Simulation summary

amorphous Zn23.2In9.6Ga7Sn3.9O56.1 | r2SCAN+rVV10 (remark: a learned potential made the glass) | density (d) 5.979 g/cm³ | E-modulus 104 GPa | average coordination number of the cations 4.75 | avg. bond length 2.026 Å | E_form -1.70 eV atom⁻¹
cobalt-tantalum-zirconium glass (76 at.% Co, 14 at.% Ta and 10 at.% Zr) | r2SCAN meta-GGA (remark: a learned potential made the glass) | density (d) 10.21 g/cm³ | ⟨CN⟩ 12.3 | avg. bond length 2.639 Å | E_form 0.00835 eV atom⁻¹
amorphous Si37.4Sr3.7O19.4N39.4 | r2SCAN+rVV10 (remark: a learned potential made the glass) | density (d) 3.058 g/cm³ | E-modulus 162 GPa | average coordination number of the cations 4.30 | avg. bond length 1.867 Å | E_form -1.65 eV atom⁻¹
iron-tantalum-phosphorus glass (77 at.% Fe, 7 at.% Ta and 16 at.% P) | r2SCAN meta-GGA (remark: a learned potential made the glass) | density (d) 8.192 g/cm³ | ⟨CN⟩ 12.5 | avg. bond length 2.597 Å | E_form -0.0873 eV atom⁻¹
amorphous Si11.7Ti2.3Te19.3O66.7 | r2SCAN+rVV10 (remark: a learned potential made the glass) | density (d) 4.402 g/cm³ | E-modulus 54.2 GPa | average coordination number of the cations 4.14 | avg. bond length 1.845 Å | E_form -1.88 eV atom⁻¹
amorphous La62Zr26Hf12 oxide | r2SCAN+rVV10 (remark: a learned potential made the glass) | density (d) 6.446 g/cm³ | E-modulus 99.1 GPa | average coordination number of the cations 6.59 | avg. bond length 2.355 Å | E_form -3.72 eV atom⁻¹
amorphous Sb19Sn14Ge13Te54 | r2SCAN+rVV10 (remark: a learned potential made the glass) | density (d) 5.858 g/cm³ | E-modulus 23.1 GPa | ⟨CN⟩ 2.85 | avg. bond length 2.879 Å | E_form -0.0266 eV atom⁻¹
iron-molybdenum-boron glass (59 at.% Fe, 11 at.% Mo and 30 at.% B) | r2SCAN meta-GGA (remark: a learned potential made the glass) | density (d) 7.526 g/cm³ | avg. bond length 2.447 Å | E_form 0.0164 eV atom⁻¹
amorphous Ge17.7Zr15.7O66.7 | r2SCAN+rVV10 (remark: a learned potential made the glass) | density (d) 4.701 g/cm³ | E-modulus 91.5 GPa | average coordination number of the cations 5.30 | avg. bond length 1.981 Å | E_form -2.61 eV atom⁻¹
amorphous Al17.1Nb12Ti5.1O65.8 | r2SCAN+rVV10 (remark: a learned potential made the glass) | density (d) 3.948 g/cm³ | E-modulus 114 GPa | average coordination number of the cations 5.10 | avg. bond length 1.893 Å | E_form -3.07 eV atom⁻¹
SiAlOxNy glass (Si:Al = 83:17, O:N = 17:83) | r2SCAN+rVV10 (remark: a learned potential made the glass) | density (d) 2.984 g/cm³ | E-modulus 225 GPa | average coordination number of the cations 4.06 | avg. bond length 1.757 Å | E_form -1.39 eV atom⁻¹
amorphous Si24.9Al9.2Y2.6O55.1N8.2 | a learned potential | mass per unit volume 2.678 g/cm³ | atom density 74.25 atoms/nm³ | average coordination number of the cations 4.211